Computed values

1. (100) germanium with a 2×1 dimer reconstruction and every dimer atom singly H-terminated, etch step (*Ge)GeF3 + HCl(g) → *GeH + GeClF3(g) (HCl breaking the last Ge-Ge back bond; once the site has reacted with 2 HF), periodic slab with a lateral area of 1.28 nm²: r2SCAN+rVV10 (remark: may include the relief of strain in an etched pit; other bonds change too) bond length d_Ge–H in the product for the bond formed in the reaction 1.80 Å